First-principles data

compound & space group & case & theory & remark & volume [Å³/atom] \\
\hline
Eu$_{2}$FeH$_{6}$ & Fm$\bar{3}$m & ε$_{biax}$ = -1% in the (001) plane & GGA-PBEsol & - & 10 \\
Sr$_{2}$BiSbO$_{6}$ & R$\bar{3}$ & at p = 2 GPa & r2SCAN+SOC & - & 15 \\
Cd$_{3}$Te$_{2}$Se & Cmc2$_{1}$ & - & TM & - & 32 \\
Nb$_{2}$Ru & C2/m & - & GGA-PBEsol & - & 16 \\
KHgF & P4/nmm & - & HSE & doubtful: it relaxed to a cell whose proportions differ from the given one's by over 8% & 27 \\
In$_{3}$Al$_{2}$N$_{2}$As$_{3}$ & R3m & - & r²SCAN & - & 21 \\
MgZn$_{3}$O$_{4}$ & P$\bar{4}$m2 & - & MS2 & - & 12 \\
Y2CoPtB & P4/mmm & - & MACE-MPA-0 (machine-learned potential) & - & 19 \\